Simulation summary

## oxidation of the In–As bond in the InAs cluster model In(OH)2(H2O)-AsH2 by HO2⁻ in water, 3 additional explicit water molecules, 1 M etchant, stepwise oxidation
ωB97M-V/C-PCM//B3LYP-D4 results
remark: this method missed its lab check; includes the metal's uptake of water; the metal may hold too few waters
Gibbs free energy of association of the separated reactants into the reactant complex at 25 °C: -59.4 kJ mol⁻¹
Gibbs energy of the intermediate relative to the separated reactants (with the bond whole and no new group other than water on the metal after the oxidant has split, 25 °C): -290.8 kJ/mol
G_rel(TS2) at 25 °C (In–As bond rupture, isolated reactants = 0): -271.5 kJ mol⁻¹
relative Gibbs energy of the post-reaction complex (25 °C, separated reactants as zero): -314.8 kJ mol⁻¹

## [AlMe2Cl]2 adsorbed on hydroxylated α-Al2O3(0001), with 15.3 bridging OH per nm², coverage 0.73 × 10¹⁴ cm⁻², molecular state
r²SCAN+rVV10 results
remark: partly dissociated, with a bond stretched by over 18%
shortest adsorbate–surface Al–O distance: 1.89 Å
shortest donor-H-to-acceptor distance in O-H···Cl hydrogen bonds from the surface: 2.19 Å
maximum adsorption-induced Al–Cl bond length change: 3.457 Å
maximum adsorption-induced Al–C bond length change: 0.046 Å

## zirconium at the Σ7 (321)[-111] symmetric tilt grain boundary in body-centered cubic molybdenum, A = 0.93 nm² per solute
RPBE results
remark: only its sign in r2SCAN was checked against measurements
effect of solute on work of separation, per solute atom, Rice-Wang (positive = cohesion-enhancing, negative = embrittling), ground-state solute site on either fracture surface: -0.03 eV

## a-InGaZnO (In:Ga:Zn = 4:2:3), O atom (bonded to 3 In and 1 Zn at 2.10 to 2.34 Å), defect-free, melt-quenched sample 2
r²SCAN results
remark: such values missed their lab check; a learned potential made the glass
¹⁷O C_Q: 4.59 MHz
EFG asymmetry parameter η: 0.50

## dirhodium trioxide(II)
RPBE//rev-vdW-DF2 results
remark: not checked against measurements
enthalpy of formation at 298 K from solid Rh and O2 gas at 1 bar (harmonic approximation): -0.475 eV per atom

## gas-phase ion-pair formation e⁻ + Mo(O)EtCl → MoOCl⁻ + C2H5⁺ + e⁻
ωB97M-V//ωB97X-D3(BJ) results
remark: not checked against measurements; a ground state's spin is unsure
thermodynamic threshold energy at 0 K: 9.13 eV

## amorphous Si3N4 with 4.3 NH2 and 4.3 NH per nm², reaction N-H* + GeCl4 → N-GeCl3* + HCl, 1.16 nm² cell
optB88-vdW//r²SCAN+rVV10 results
remark: r2SCAN+rVV10 missed its lab check on barriers; its edge-sharing tetrahedra may be unusually reactive; one patch of a glass that a learned potential made; the slab has a lower form
transition-state energy relative to the separated reactants: -0.45 eV

## the reaction Ru(acac)3* → Ru(CH3C(O)CHC(CH2)O)(acac)2* + H* on Ru(0001) precovered with 7.5 H per nm², 1.59 nm² cell, acac: acetylacetonate
rev-vdW-DF2 results
TS C···H distance (bond cleavage): 1.43 Å
imaginary frequency of the transition state (magnitude, rigid slab): 757 cm-1
q_Bader(ads) at the TS: -1.08 e
zero-point energy correction to the forward activation energy: -0.14 eV